Computed values

Calculations on Ca2V5O14 [P1] (temperature: 300) with Boltzmann equation in PET-OMat, on a structure that the potential relaxed and DFT didn't (remark: without scattering by spins) yield a MLIP-based phonon thermal conductivity in the b direction at 300 K from Boltzmann transport theory of 0.83 W/(m·K) and a c-axis lattice thermal conductivity at 300 K from the Boltzmann transport equation with a machine-learned potential of 1.42 W/(m·K).
With Boltzmann equation in PET-OMat, on a structure that the potential relaxed and DFT didn't, we obtain for AuVS2 [P6_3/mmc, hexagonal] (temperature: 300) (remark: without scattering by spins) a MLIP-based phonon thermal conductivity in the b direction at 300 K from Boltzmann transport theory of 31.65 W/(m·K) and a c-axis lattice thermal conductivity at 300 K from the Boltzmann transport equation with a machine-learned potential of 32.06 W/(m·K).
Calculations on Pb3BiNiNb3O13 [P1] (temperature: 300) with Boltzmann equation in PET-OMat, on a structure that the potential relaxed and DFT didn't (remark: without scattering by spins) yield a MLIP-based phonon thermal conductivity in the b direction at 300 K from Boltzmann transport theory of 0.91 W/(m·K) and a c-axis lattice thermal conductivity at 300 K from the Boltzmann transport equation with a machine-learned potential of 0.88 W/(m·K).